Simulation summary

## ZnSbI (Cmcm, orthorhombic)
r2SCAN+D3(BJ) results
atomic volume: 33.8 Å³/atom

## Rh3AuZn4 (Pmmm, orthorhombic), substitutional Al impurity at the Zn site (next to 4 Au and 4 Rh), 1 in 16
r2SCAN meta-GGA results
lattice constant a: 3.112 Å
b-axis lattice constant: 4.212 Å
c-axis lattice parameter: 8.409 Å
average distance from the impurity site to the 8 nearest atoms: 2.580 Å
relative change in mean atomic volume: 0.072 %

## platinum dibismuthide (P-3m1, trigonal), neutral Pt vacancy, 27-atom cell
HSEsol results
average DOS within approximately ±0.4 eV of the Fermi level: 0.489 states/eV per atom

## La3FeC3 (Cmcm, orthorhombic), (100) slab, 8.6 Å film
r2SCAN meta-GGA results
remark: doubtful
E_vac − EF: 2.64 eV

## Ba2Mg3Pt2 (C2/m, monoclinic), (110) slab, 8.0 Å film
BEEF-vdW results
E_vac − EF: 2.75 eV

## WPd3 (I4/mmm)
r2SCAN meta-GGA results
lattice constant a: 3.854 Å
c-axis lattice parameter: 7.989 Å

## WMn4Ru (F-43m, cubic), substitutional Hf impurity at the W site, 1 in 4
DFT-LDA results
remark: doubtful: the average over energy may be far from the value at the Fermi level itself, and can even change the other way
average DOS within approximately ±0.4 eV of the Fermi level: 1.175 states/eV per atom

## ordered Zn0.25Cd0.75O2 (R-3, rhombohedral)
DFT (PBEsol) results
ρ_calc: 6.267 g/cm^3
mean nearest-neighbour distance: 1.739 Å
lattice constant a: 7.398 Å
c-axis lattice parameter: 8.899 Å
mean nearest-neighbour (NN) distance of zinc for a coordination number of 6: 2.143 Å
mean nearest-neighbour (NN) distance of cadmium for a coordination number of 6: 2.295 Å

## Rb2NiSb2 (Cmcm, orthorhombic)
DFT (PBEsol) results
atomic volume: 32.9 Å³/atom

## Al2B4AsP3Sb2 (Cm, monoclinic)
r2SCAN meta-GGA results
E_f: -0.07 eV per atom

## Pb3Sn2Se2Te3 (C2/m, monoclinic)
rSCAN results
hole effective mass mh* harmonically averaged over directions: 0.092 m₀

## Mn2Fe3Al3 (Immm, orthorhombic), (010) slab, 7.9 Å film
DFT (PBEsol) results
remark: doubtful
average DOS within approximately ±0.2 eV of the Fermi level: 0.894 states/eV per atom
spin polarisation of the electronic states near the Fermi level: -16.47 %
largest single-site spin moment (m_max): 1.948 μ_B

## GaAl3B2P6 (C2, monoclinic), neutral Al antisite on the P site (next to 2 Al and 2 B), 36-atom cell, from the pure elements
DFT (PBEsol) results
E_f: 2.21 eV

## Pb3SnS4 (P21/m, monoclinic), (010) slab, 4.1 Å film
HSEsol results
calculated VBM–CBM gap: 2.21 eV

## VWAs8 (C2, monoclinic)
SevenNet-0 (machine-learned potential) results
highest Γ-point phonon frequency of the simulation cell: 247.5 cm⁻¹
E_mix (ref. WAs4 and VAs4, both C2/c): 15.96 meV per atom

## MgCo4Ga3 (R-3m, rhombohedral), substitutional In impurity at the Ga site (8-fold site), 1 in 12
HSE12 results
average DOS within approximately ±0.4 eV of the Fermi level: 0.177 states/eV per atom

## MgNiSi3 (I4mm, tetragonal), neutral Si vacancy (5-fold site), 25-atom cell
DFT (PBEsol) results
average DOS within approximately ±0.4 eV of the Fermi level: 0.387 states/eV per atom

## Ga6N5As (Cm, monoclinic), neutral N vacancy (site 3 of 5), 24-atom cell
MVS results
average DOS within approximately ±0.4 eV of the Fermi level: 0.135 states/eV per atom

## Ba2CaS3 (Immm, orthorhombic), (001) slab, 13.0 Å film
DFT-LDA results
remark: doubtful: it includes the strain energy of another functional's geometry
surface formation energy: 0.85 J/m^2

## CrMo2CN2 (P-6m2, hexagonal), (11-20) slab, 4.2 Å film
r2SCAN meta-GGA results
mean nearest-neighbour distance: 1.997 Å
slab thickness d between the centres of the outermost atoms: 2.710 Å
shortest interatomic contact: 1.897 Å

## Ta3Au2 (I4/mmm)
r2SCAN+SOC results
atomic volume: 17.5 Å³/atom

## Cu3SbTe4 (I-42m), (100) surface, 6.0 Å film
HISS results
remark: doubtful
E_vac − EF: 5.51 eV

## Y2Pt2Bi (P4/mbm, tetragonal), (100) slab, 15.8 Å film
HSE06 hybrid DFT results
remark: doubtful: it includes the strain energy of another functional's geometry
surface formation energy: 1.22 J/m^2

## Cd4HgZn3Se8 (P3m1, trigonal)
r2SCAN meta-GGA results
calculated largest gap near EF: 0.648 eV
calculated energy gap between occupied and unoccupied states: 0.648 eV